Task: estimate the PW6B95-D3(BJ)//ωB97X-D3(BJ) result for CuCl + CH3OH → CuH(CH3O)Cl (gas phase, oxidative addition) (remark: the same calculation in ωB97M-V missed its lab check on transition metals' reaction enthalpies; a species has a lower, rearranged form; a species is a high-lying triplet, not what would really form).
Answer: reaction enthalpy ΔH_r (298 K) 204.4 kJ/mol

Q: What does r2SCAN-D4//PBE0-D3(BJ) give for the gas-phase reaction HfCl4 → HfCl3 + Cl (remark: not checked against measurements)?
A: The heat of reaction, ΔH, at 298 K is 505.4 kJ/mol.

Q: What does PW6B95-D3(BJ)//ωB97X-D3(BJ) give for the gas-phase formation of TaH(CH3)3Cl and BH2Cl from Ta(CH3)3Cl2 and BH3 via ligand exchange (remark: not checked against measurements)?
A: The reaction enthalpy ΔH_r (298 K) is 82.7 kJ/mol.

Q: What does RPBE//PBE0-D3(BJ) give for the gas-phase reaction HfCl3 → HfCl2 + Cl (remark: not checked against measurements)?
A: The heat of reaction, ΔH, at 298 K is 482.5 kJ/mol.